DFT results

With DFT-PBEsol, we obtain for DyRuNi (Imma) ((100) in-plane biaxial strain of -1.2%) a longest distance from Ni to its first shell of neighbours of 2.563 Å and a strain normal to the (100) plane of 1.351 %.
With MACE-MPA-0 (machine-learned potential), we obtain for Ir8Li3ZnGe4 (I4/mmm) a lowest optical phonon at the zone centre (negative if imaginary) of 71.40 cm⁻¹.
With DD-RSH-CAM, we obtain for MgCdZnHgS4 (Pmm2) (on the lattice of MgCdZnHgSe4) a computed band gap of 2.08 eV.
With DFT-r2SCAN, we obtain for HfTi₂N (Cmc2₁) a volume of 14.9 Å³/atom.